DFT results

formula, space group, system, functional, result
TiTa₂GaC₂, P6₃/mmc, treated as non-magnetic, DFT (PBE), formation energy -0.68 eV atom⁻¹
La₃Tl₅, Cmcm, -, DFT (PBE), total magnetic moment per atom 0.00 μ_B/atom
Tm₃AlS₆, R3̄, -, DFT (r2SCAN), formation energy -2.04 eV atom⁻¹
NaIrO₃, R3̄, -, r²SCAN+rVV10, mean atomic volume 12.3 A^3/atom